Relaxed structures from a DFT study of the gas-phase oxidative addition Ru(CO)3 + H2S → RuH(SH)(CO)3

They can include metastable forms and fragments. Learned potentials proposed many of the starting structures.

A free molecule (3 C, 2 H, 3 O, 1 Ru and 1 S atoms, singlet), relaxed in ωB97X-D3(BJ):
10
pbc="F F F"
Ru -0.062 0.122 0.023
C 0.797 -1.486 0.696
O 1.289 -2.454 1.027
C -1.02 1.558 -0.903
O -1.558 2.355 -1.502
C 1.547 1.12 0.075
O 2.51 1.731 0.141
H 0.441 -0.312 -1.38
S -2.124 -0.733 0.618
H -1.821 -1.901 1.205

The reactants' complex (3 C, 2 H, 3 O, 1 Ru and 1 S atoms, singlet), relaxed in ωB97X-D3(BJ):
10
pbc="F F F"
Ru 0.08 0.243 -0.132
C 1.091 1.765 -0.524
O 1.677 2.71 -0.803
C 1.485 -0.852 -0.817
O 2.406 -1.502 -1.035
C -0.487 1.054 1.5
O -0.655 1.458 2.561
S -1.401 -1.632 0.149
H -2.636 -1.102 0.186
H -1.561 -2.142 -1.085
